Computed values

r2SCAN+D3(BJ)+SOC gives neutral antisite vanadium on the Ta sublattice (site 1 of 3) in Ta3V4Sn (P4/mmm, No. 123) (32-atom simulation cell, with respect to the elemental phases) a defect formation energy of 0.19 eV. DFT-r2SCAN predicts that Cs2PdS2 (Immm) has a hole mass (harmonic mean over directions) of 1.237 m_e. DFT-HSE06 predicts that MgZr3Co2(110) surface (P4/mmm, No. 123) (film thickness 4.3 Å) has a net moment of 0.05 μB per atom. DFT-r2SCAN predicts that MnRuNiGa (F-43m) has a density of states within about 0.4 eV of the Fermi level of 0.466 states/eV per atom, a spin polarisation near the Fermi level of 69.96 %, a largest spin moment on one atom of 3.536 μB and an orbital moment of the most magnetic element of 0.029 μB. DFT-PBEsol gives Ta substituting for vanadium in Ag2VPO6 (C2/m, No. 12) (site fraction 1/4) a lattice constant a of 12.70 Å, a lattice constant b of 6.304 Å, a lattice constant c of 6.252 Å, a mean distance from the doped site to its 2 nearest neighbours of 1.829 Å and a change in volume per atom of 2.204 %. optPBE-vdW gives Ca substituting for Mg in Mg2Pt6B (Fm-3m, No. 225) (site fraction 1/8) (remark: doubtful: it includes the strain energy of another functional's geometry) a substitution energy of -0.50 eV. DFT-PBEsol gives Ti4CrGe3 (I4/mcm) a lattice constant a of 9.789 Å, a lattice constant c of 4.909 Å, a density of 6.514 g/cm³, a mean distance to the nearest neighbour of 2.532 Å and a shortest distance between two atoms of 2.454 Å. DFT-PBEsol predicts that WFePt2 (I4/mmm, No. 139) has a lowest optical phonon at the zone centre (negative if imaginary) of 93.90 cm⁻¹. DFT-PBEsol predicts that NbVO5(010) surface (P21/m, No. 11) (film thickness 3.7 Å) has an electron affinity of 4.90 eV. DFT-r2SCAN gives Pb substituting for Al in Nb3Mo3PtAl (R3, No. 146) (site fraction 1/4) a density of states within about 0.4 eV of the Fermi level of 0.987 states/eV per atom. DFT-HSE06 predicts that YbBr2 (Pbcn) (remark: doubtful) has a calculated smallest direct gap of 3.064 eV. DFT-HSE06 gives ThCu2P2(11-20) surface (P-3m1, No. 164) (film thickness 7.9 Å) an electron affinity of 3.07 eV.